Calculated properties

Q: What does r2SCAN+rVV10 give for the fluorinated (0001) face of wurtzite-structure ZnO bearing 5.6 fluorine bridges per square nanometer, plus 2 fluorine atoms in place of each of 1.8 oxygen atoms per square nanometer (1.08 nm² supercell) (remark: a rebuilt layer, which a real surface needn't reach; from a provisional projection; the polar slab has an unscreened field)?
A: The average ICOHP of intact back bonds to F and O before modification, for surface Zn that bonds to 1 added F is -1.74 eV and the mean ICOHP of the unbroken Zn–F and Zn–O backbonds after surface modification (surface Zn bound to 1 of the added F atoms) is -1.71 eV.

Task: estimate the r2SCAN+rVV10 result for fluorinated α-Al2O3(0001), with 15.3 bridging F per nm², after adsorbing 5.8 HF per nm² (1.37 nm² cell) (remark: a rebuilt layer, which a real surface needn't reach; from a provisional projection).
Answer: mean ICOHP of the intact back bonds to F, O before the modification (lifted surface Al bonded to 2 F of the added atoms) -5.36 eV and mean ICOHP of the intact back bonds to F, O after the modification (lifted surface Al bonded to 2 F of the added atoms) -5.22 eV